Calculated properties

With HSE06 ΔSCF on r2SCAN geometries, we obtain for Si on Ge's site next to Y on Ge's site in α-quartz GeO2 (P3121) (charge -1, atom: Si with 4 O at 1.58 to 1.65 Å, part of the defect) (remark: such values missed their lab check; the frozen core may make Si's shifts 10 to 20% too large) a core-level Si 2p binding-energy shift (relative to Si on Ge's site at charge 0) of -1.21 eV.
Calculations on the recoil ejection of O from the surface of α-Al$_{2}$O$_{3}$(0001) fluorinated with 5.1 nm⁻² terminal F and 5.1 nm⁻² bridging F (momentum imparted along the outward normal to O lying 2.37 Å below the uppermost atom and held to the surface by 3 O-Al bonds, 1.37 nm² surface cell at 0 K) with r2SCAN molecular dynamics (remark: not checked against measurements; it probably has to squeeze past another atom; from the kinematics of one elastic head-on hit from behind, so not a sputtering threshold) yield a minimum He ion energy to give the threshold recoil of 21.0 eV, a minimum Ne ion energy to give the threshold recoil of 13.6 eV, a minimum Ar ion energy to give the threshold recoil of 16.5 eV, a minimum Kr ion energy to give the threshold recoil of 25.0 eV, a minimum Xe ion energy to give the threshold recoil of 34.8 eV and a minimum electron energy to give the threshold recoil of 90.2 keV.
Calculations on ZnO (P63mc) with H on 1.39% of the O sites (5.9×10²⁰ cm⁻³) (periodic array of neutral dopants, at the undoped r2SCAN lattice, no spin-orbit coupling) with r²SCAN (remark: not checked against measurements) yield a Fermi level above the conduction band edge (undoped host with as many electrons in jellium) of 0.872 eV.
Calculations on the gas-phase insertion NbH3Cp2 + SiF2 → NbH2(SiHF2)Cp2 with PW6B95-D3(BJ)//ωB97X-D3(BJ) (remark: the same calculation in ωB97M-V missed its lab check on activation energies) yield an activation enthalpy at 298 K (from separated reactants, singlet path) of -23.8 kJ/mol.